Simulation summary

r²SCAN molecular dynamics gives the recoil ejection of HfF3 from the surface of rearranged form of fluorinated monoclinic HfO2(-111), with F, then modified (O replaced by 2 F: 0.8 per nm²) (kick along the outward normal to the group HfF3 as a whole, which has 3 Hf-F bonds to the surface and whose Hf lies 1.07 Å below the highest atom, 1.31 nm² cell at 0 K, one trajectory after a recoil of 9.752 eV) (remark: may be off, as the trajectory didn't conserve energy well) a peak restoring force on the HfF₃ group of 3.32 eV/Å, a HfF₃ height relative to its initial position at maximum force of 0.86 Å, an off-normal angle of the HfF₃ trajectory as it gets clear of the surface of 7 degrees, an E∥ of HfF₃ as it clears the surface of 0.05 eV, a rotational and vibrational kinetic energy of HfF₃ on leaving the surface of 0.03 eV and a slab kinetic energy as HfF₃ clears the surface of 0.38 eV.